Calculated properties

orthorhombic K<sub>2</sub>SiP<sub>2</sub> (Ibam); r²SCAN+rVV10; minimum optical phonon frequency at q = 0 89 cm-1; highest Γ-point phonon frequency including LO–TO splitting 496 cm-1